optB88-vdW//r²SCAN+rVV10 gives the reaction O-H* + PH2(tBu) → O-PH(tBu)* + H2 (PH2(tBu) = (tert-butyl)phosphine) on a-Si$_2$N$_2$O with mixed termination (1.7 NH$_2$ + 3.4 OH + 3.4 NH per nm²) (1.18 nm² supercell) (remark: not checked against measurements; its edge-sharing tetrahedra may be unusually reactive; one patch of a glass that a learned potential made; the gaseous product is hardly bound there; the slab has a lower form) a reaction energy (from the separated reactants to the adsorbed products) of -0.23 eV.